Computed values

r2SCAN meta-GGA predicts that FeCo2Pd3 in P4/mmm has a bulk modulus K of 187 GPa.
r2SCAN meta-GGA gives α-Li<sub>2</sub>IrO<sub>3</sub> a cell volume per atom of 9 Å³ per atom.